Computed values

Within ωB97X-D3(BJ), the reactant complex of the gas-phase abstraction Mo((CH3)3CN)2Cl2 + OH → Mo(CH3C(CH2)(CH3)N)((CH3)3CN)Cl2 + H2O (spin multiplicity 2) is found to have a C-H distance (bond that the reaction breaks) of 1.10 Å, a C-H Mayer bond order (bond that the reaction breaks) of 0.96, a O-H distance (bond that the reaction forms) of 3.31 Å and a O-H Mayer bond order (bond that the reaction forms) of 0.00.

Within ωB97X-D3(BJ), the transition state of the gas-phase abstraction Co(acac)2 + O → Co(CH3C(O)CHC(CH2)O)(acac) + OH (sextet path; acac: acetylacetonate) is found to have a C-H distance (breaking bond) of 1.35 Å, a C-H Mayer bond order (breaking bond) of 0.54, a O-H distance (forming bond) of 1.31 Å and a O-H Mayer bond order (forming bond) of 0.36.